DFT results

Rb2WBr6 in Fm-3m
functional: r2SCAN meta-GGA
tensile strain at the peak stress: 2 %
ideal tensile strength along a cube axis: 0.111 GPa

InSnTe in R-3m
functional: HSE06 hybrid DFT
calculated least direct gap: 0.33 eV

LiTb2RuO6 in P21/c
functional: r2SCAN+rVV10
remark: 4f moments left out
net moment: 0.00 μB/atom

Sr2CuNiN2 in P21/c
functional: r2SCAN meta-GGA
bulk modulus: 74 GPa

CsCrV2O7 in P2/c
functional: HSE06 hybrid DFT
volume: 13.4 Å³/atom

Cu2HgSiTe2Se2 in C2
functional: r2SCAN+rVV10
volume: 24.8 Å³/atom

Sr3Ni4Zn4 in I-43m
functional: DFT-LDA
repulsion by spin fluctuations μₛ: 0.21

Ag2MnSiSe4 in Pmn21
functional: HSE06 hybrid DFT
volume: 25.2 Å³/atom

Ni3VTe4 in P-3m1
functional: r2SCAN meta-GGA
volume: 19.8 Å³/atom

beta-TeI
functional: rev-vdW-DF2
density: 5.50 g/cm³
energy above competing phases: 0 meV/atom
experiment: density = 5.56 g/cm³ (β, single crystal)

Cs3NbCl8 in P63mc
functional: HSE06 hybrid DFT
calculated band gap: 1.91 eV

Fe11Co5 in P4/mmm
functional: r2SCAN meta-GGA
net moment: 2.42 μB/atom

YCu4Al2 in I4/mmm
functional: the RPA on the volume (on r2SCAN's orbitals)
volume by the RPA: 14.95 Å³ per atom

orthorhombic SiAs2 in Pbam
functional: r2SCAN+rVV10
density: 4.23 g/cm³
energy above competing phases: -29 meV/atom
cohesive energy: 3.75 eV/atom
experiment: density = 4.3 g/cm³

Co2B in I4/mcm
functional: r2SCAN meta-GGA
energy of formation: -0.18 eV/atom

ordered AgIn0.5Ga0.5Te2 in I-4
functional: r2SCAN+rVV10
volume: 31.8 Å³/atom